DFT results

[r2SCAN meta-GGA] Hg₃Zn₃Se₄Te₂ (space group P3m1), -4.5% [0001] uniaxial strain: average transverse strain = 1.429 %
[PET-MAD-S 1.6 (machine-learned potential)] Ti₆Ge₂Ta (space group P-62m): softest optical mode frequency at q = 0 (negative if unstable) = 93.78 1/cm
[MACE-MPA-0+D3(BJ) (machine-learned potential)] N (space group Immm), at 4.5 GPa (remark: doubtful: it relaxed to a cell whose proportions differ from the given one's by over 8%): volume = 16.4 Å³ per atom
[PET-OMat-S (machine-learned potential)] Pt₂Mg₃ (space group P-3m1): GH = 36.34 GPa, polycrystalline Young's modulus (Hill) = 95.42 GPa, single-crystal elastic constant C11 = 129.4 GPa, single-crystal elastic constant C12 = 64.20 GPa, single-crystal elastic constant C13 = 55.34 GPa, single-crystal elastic constant C33 = 157.7 GPa
[DFT-LDA] chalcopyrite CuBSe2 (space group I-42d): median photon energy hν for optical transitions = 4.559 eV
[GFN1-xTB (tight binding)] Cu₄CdHgCl₈ (space group Amm2): softest optical mode frequency at q = 0 (negative if unstable) = 29.34 1/cm
[HSE03] B1 InP, +2.4% axial strain along [110] at fixed cross-section: density of electronic states g(E) within roughly 0.2 eV on either side of the Fermi level = 0.469 states/eV per atom, average vF = 7.691 10⁵ m/s
[AM05] In₄NPAs₂ (space group P-4m2): volume = 23.9 Å³ per atom
[PET-OMat-S (machine-learned potential)] Mg₄Pt₃Hg (space group P4/mmm): formation energy = -0.67 eV atom⁻¹
[r2SCAN meta-GGA] Pt₇Co (space group I4/mmm) (remark: not the ground state): incompressibility = 258 GPa
[GW (G0W0 from r²SCAN)] SrAg2SnS3Se (space group P21): strong optical absorption onset E_onset at 10 μm⁻¹ = 2.876 eV, reflectivity R(λ = 589 nm) = 21.70 %, n(589 nm) = 2.744, extinction coefficient at 589 nm = 0.020, n(193 nm) = 2.362, extinction coefficient at 193 nm = 1.693
[r2SCAN meta-GGA] TiMoCN (space group P4/mmm): volume = 10.0 Å³ per atom